* a-In–Ga–Zn–O with cation ratio In:Ga:Zn = 1:2:1, Ga atom (neighbours O at 1.87, 1.90, 1.91, 2.01 and 2.02 Å; nearest metal Ga at 2.87 Å; 5.08 Å from the defect) at an O vacancy (charge +1; the missing O was bonded to 1 In, 2 Ga and 1 Zn; nearest metals Ga at 1.8 Å, Zn at 2.3 Å, Ga at 2.4 Å, In at 2.5 Å and Ga at 3.6 Å): LAK on r2SCAN geometries (remark: not checked against measurements; a learned potential made the glass; the isotropic part lacks core polarization; this form is never the stable one in HSE06) isotropic ⁶⁹Ga hyperfine coupling 52.4 MHz, principal ⁶⁹Ga hyperfine value (smallest in size) 50.3 MHz, principal ⁶⁹Ga hyperfine value (middle in size) 50.6 MHz, principal ⁶⁹Ga hyperfine value (largest in size) 56.3 MHz